Simulation summary

Calculations on a slab model of the (110) surface of In₃Hf₅ (≈11-Å-thick layer, film plane {100} in the underlying cubic frame, outermost In exchanged for Mg) with r2SCAN yield a DOS within ~0.2 eV of EF of 1.111 states/eV per atom.